DFT results

Compound; System; Method; Total spin moment per cell [μB]; Largest atomic spin magnetic moment [μB]
gurimite (barium orthovanadate); arsenic substitutional on oxygen (5-fold site), 1 out of 16; AM05; 1; 0.613